| compound | theory | remark | harmonic Gibbs free energy of adsorption at 10 Pa and 200 °C [eV] | harmonic Gibbs free energy of adsorption at 10 Pa and 300 °C [eV] | harmonic Gibbs free energy of adsorption at 10 Pa and 400 °C [eV] |
|---|---|---|---|---|---|
| Al(CH3)2Br adsorbed on Mo(321) | rev-vdW-DF2 | this method missed its lab check on binding energies; some starts fell apart, so it may be short-lived | -1.47 | -1.18 | -0.88 |